Calculated properties

HISS predicts that S on Si's site next to Te on Si's site in diamond cubic Si in Fd-3m (net spin 1 μB at charge +1 and 0 μB at charge 0) (remark: depends on the cell's size; this method missed its lab check) has a charge-state transition level (0/+1) referenced to the VBM of 1.35 eV and a charge-state transition level (0/+1) under the CBM of 0.07 eV.
DD-r²SCAN predicts that the H–In complex (H$_\text{i}$–In$_\text{Hf}$) in monoclinic hafnia in P2$_{1}$/c (net spin 1 μB at charge -1 and 0 μB at charge -2, in a metastable form at charge -2) (remark: one charge is never the lowest (negative U); the pair isn't bound at some charges) has a charge-state transition level (−2/−1) referenced to the VBM of 6.32 eV and a charge-state transition level (−2/−1) under the CBM of 0.26 eV.
DFT-r2SCAN predicts that Fe on Ga's site next to interstitial H in wurtzite GaN in P63mc (net spin 5 μB at charge +1 and 4 μB at charge 0, in a metastable form at charge 0) (remark: this method missed its lab check) has a charge-state transition level (0/+1) referenced to the VBM of 1.19 eV and a charge-state transition level (0/+1) under the CBM of 1.17 eV.
DFT-r2SCAN gives the O–Zr complex (O$_\text{i}$–Zr$_\text{Si}$) in alpha-quartz silica (net spin 2 μB at charge +2 and 1 μB at charge +1) (remark: it has rearranged away from the named sites; this method missed its lab check) a charge-state transition level (+1/+2) referenced to the VBM of 0.14 eV and a charge-state transition level (+1/+2) under the CBM of 6.47 eV.
PBEsol on r²SCAN geometries gives La_i in a-SiCN:H ([H] = 39 at.%) (mean over cells' lowest sites) (remark: not checked against measurements; the glass is a bond-switching model) a charge-state transition level (+1/+3) referenced to the VBM of 0.36 eV.
rev-vdW-DF2 predicts that interstitial Cl inside the layer in free-standing monolayer ZrNCl (β) (remark: the same atoms are lower as another defect; its charges may be different centres; such values missed their lab check) has a charge-state transition level (−1/0) referenced to the VBM of 1.92 eV, a charge-state transition level (−1/0) under the CBM of 0.00 eV and a vacuum-aligned ε(0/-1) of -4.96 eV.
DFT-HSE06 gives N on O's site next to N on O's site in MgO in Fm-3m (in its lowest form at each charge) (remark: not checked against measurements) a charge-state transition level (−1/+2) referenced to the VBM of 2.31 eV, a pressure coefficient of ε(+2/-1) − E$_{V}$ of -15 meV/GPa and a pressure coefficient of E$_{C}$ − ε(+2/-1) of 80 meV/GPa.
HISS gives the vacancy–Be complex (VAs–BeGa) in zinc-blende gallium arsenide in F$\bar{4}$3m (net spin 0 μB at charge +2 and 1 μB at charge +1) (remark: one charge is never the lowest (negative U); this method missed its lab check) a charge-state transition level (+1/+2) referenced to the VBM of 0.74 eV and a charge-state transition level (+1/+2) under the CBM of 0.98 eV.
DFT-HSE06 predicts that an oxygen divacancy (VO–VO) in corundum (aluminum oxide) (net spin 0 μB at charge +2 and 1 μB at charge +1) has a charge-state transition level (+1/+2) referenced to the VBM of 3.77 eV and a charge-state transition level (+1/+2) under the CBM of 4.35 eV.
DFT-HSE06 gives Au on Al's site in ScAl7N8 in Cm (an ordered alloy, on the 2a site with 4 N neighbours at a mean 1.91 Å) (remark: spin-orbit coupling matters here, and is left out; less sure for a partly filled d or f shell; a charge may not be stable; the carriers may be the host's own; the host's gap may be too narrow) a charge-state transition level (+1/+4) referenced to the VBM of 0.23 eV and a charge-state transition level (+1/+4) under the CBM of 5.12 eV.
rev-vdW-DF2 gives OH on S's site in free-standing monolayer PdS2 (pentagonal) (remark: such values missed their lab check) a charge-state transition level (0/+1) referenced to the VBM of -0.28 eV, a charge-state transition level (0/+1) under the CBM of 1.58 eV, a vacuum-aligned ε(+1/0) of -6.06 eV, a charge-state transition level (−1/0) referenced to the VBM of 0.81 eV, a charge-state transition level (−1/0) under the CBM of 0.49 eV and a vacuum-aligned ε(0/-1) of -4.97 eV.
HSEsol predicts that the P–La complex (PSi–LaHf) in tetragonal hafnium silicate in I4$_{1}$/amd (in its lowest form at each charge) (remark: not checked against measurements) has a charge-state transition level (0/+1) referenced to the VBM of 0.11 eV, a pressure coefficient of ε(+1/0) − E$_{V}$ of 7 meV/GPa and a pressure coefficient of E$_{C}$ − ε(+1/0) of 15 meV/GPa.
DD-r²SCAN predicts that H at an interstitial site (H$_\text{i}$) in cubic yttria in Ia$\bar{3}$ (net spin 0 μB at charge +1 and 1 μB at charge 0) (remark: one charge is never the lowest (negative U)) has a charge-state transition level (0/+1) referenced to the VBM of 5.82 eV and a charge-state transition level (0/+1) under the CBM of 0.99 eV.
r²SCAN+rVV10 gives free-standing ML GaSe containing one (CH)_Se center (remark: such values missed their lab check) a charge-state transition level (0/+1) referenced to the VBM of -0.14 eV, a charge-state transition level (0/+1) under the CBM of 2.73 eV, a vacuum-aligned ε(+1/0) of -6.22 eV, a charge-state transition level (−1/0) referenced to the VBM of 0.55 eV, a charge-state transition level (−1/0) under the CBM of 2.04 eV and a vacuum-aligned ε(0/-1) of -5.53 eV.
DD-RSH-CAM predicts that O at an interstitial site (O$_\text{i}$) in cubic ordered AlSb$_{0.125}$As$_{0.875}$ in F$\bar{4}$3m (an ordered alloy) (remark: a lower state may be missing; may be too deep; a less sure level; this method missed its lab check) has a charge-state transition level (0/+1) referenced to the VBM of 0.18 eV, a charge-state transition level (0/+1) under the CBM of 1.60 eV, a charge-state transition level (−1/0) referenced to the VBM of 0.48 eV and a charge-state transition level (−1/0) under the CBM of 1.30 eV.
r²SCAN with HSE06 band edges gives Er replacing B in zinc-blende BP (remark: not converged with the cell's size; 4f levels left out) a charge-state transition level (0/+1) referenced to the VBM of 0.41 eV and a charge-state transition level (0/+1) under the CBM of 1.55 eV.
HISS gives the Si–B complex (SiN–BSi) in β-silicon nitride (on the N site with 3 Si neighbours at a mean 1.73 Å, net spin 0 μB at charge +2 and 1 μB at charge +1) (remark: this method missed its lab check) a charge-state transition level (+1/+2) referenced to the VBM of 1.99 eV and a charge-state transition level (+1/+2) under the CBM of 4.63 eV.
HISS predicts that a vanadium-for-Ti substitution in anatase titanium dioxide (net spin 1 μB at charge 0 and 2 μB at charge -1) (remark: this method missed its lab check) has a charge-state transition level (−1/0) referenced to the VBM of 3.15 eV and a charge-state transition level (−1/0) under the CBM of 1.32 eV.
DFT-HSE06 predicts that W at an interstitial site (W$_\text{i}$) in stibnite antimony sulfide in Pnma (remark: a lower state may be missing; spin-orbit coupling matters here, and is left out; less sure for a partly filled d or f shell; this method missed its lab check) has a charge-state transition level (+3/+5) referenced to the VBM of 0.84 eV, a charge-state transition level (+3/+5) under the CBM of 1.00 eV, a charge-state transition level (−2/0) referenced to the VBM of 1.44 eV and a charge-state transition level (−2/0) under the CBM of 0.40 eV.
r²SCAN+rVV10 + spin-orbit coupling predicts that Si on S's site in free-standing monolayer 1T-ZrS2 (remark: a shallow level, mostly set by the cell's size; depends on the cell's size; such values missed their lab check) has a charge-state transition level (+1/+2) referenced to the VBM of 1.00 eV, a charge-state transition level (+1/+2) under the CBM of 0.49 eV and a vacuum-aligned ε(+2/+1) of -5.76 eV.
r²SCAN+rVV10 gives Si on Ge's site in free-standing monolayer GeSe (puckered) (remark: one charge is never the lowest in HSE06 (negative U); an unsure charge correction; such values missed their lab check) a charge-state transition level (−2/−1) referenced to the VBM of 1.55 eV, a charge-state transition level (−2/−1) under the CBM of 0.06 eV and a vacuum-aligned ε(-1/-2) of -3.44 eV.
DD-r²SCAN gives a Cd-for-Ti substitution (CdTi) in tetragonal STO in I4/mcm (net spin 1 μB at charge +1 and 0 μB at charge 0, in a metastable form at charge 0) (remark: depends on the cell's size; the host itself traps this carrier about as well; may include a distortion of the host itself) a charge-state transition level (0/+1) referenced to the VBM of 0.68 eV and a charge-state transition level (0/+1) under the CBM of 3.07 eV.
HSE06 on r²SCAN geometries predicts that an added Y atom in a-SiBCN (8% H) (mean over cells' lowest sites) (remark: not checked against measurements; the glass is a bond-switching model; the guest binds to a flaw of the glass in some cells; a charge between them is left out, as it didn't stay on the guest) has a charge-state transition level (+1/+3) referenced to the VBM of 0.71 eV.
DFT-HSE06 gives a Pd-for-La substitution (PdLa) in cubic lanthana (on the 8a site with 6 O neighbours at a mean 2.45 Å) (remark: less sure for a partly filled d or f shell; r2SCAN misplaces the host's 4f levels; the host's gap may be too narrow) a charge-state transition level (−2/−1) referenced to the VBM of 2.64 eV, a charge-state transition level (−2/−1) under the CBM of 2.30 eV, a charge-state transition level (−3/−2) referenced to the VBM of 3.08 eV and a charge-state transition level (−3/−2) under the CBM of 1.87 eV.